RPBE predicts that Fe5Co6Al(100) surface (No. 71) has a surface energy of 2.1 J/m^2.